## La:ZrO₂, tetragonal P42/nmc, 6.25% cation-site substitution with 1.56% compensating and 1.56% additional uncompensated O-site vacancies, stress-free, one quasi-random Zr30La2O62 cell
DFT (LDA) results
remark: not checked against measurements
mean high-frequency relative permittivity: 5.83